First-principles data

We ran r²SCAN on MgRhAs (space group P-62m) and found that its mean Mg Bader volume is 5.7 Å³, its mean Rh Bader volume is 19.7 Å³ and its mean As Bader volume is 22.5 Å³.